At the PBEsol on HSE06 geometries level, a chromium-on-zirconium substitution (CrZr) in monoclinic ZrO2 (P21/c) (charge 0, spin 1, about C1 symmetry, nucleus: Zr with 7 O at 2.06 to 2.28 Å, 3.27 Å from the atom with the most spin) (remark: not checked against measurements) shows a quadrupole interaction constant eQV_zz/h for zirconium-91 of -25.7 MHz.